DFT results

[HSE06 hybrid DFT] 87R-SiC, +2.4% (0001) biaxial strain: computed lowest direct band-gap energy E_dir = 4.045 eV, elastic strain energy = 22.10 meV/atom, average in-plane stress (tensile positive) = 13.70 GPa [measured: unstrained SiC (3C, F-43m): smallest direct gap = 6.0 eV (298 K)]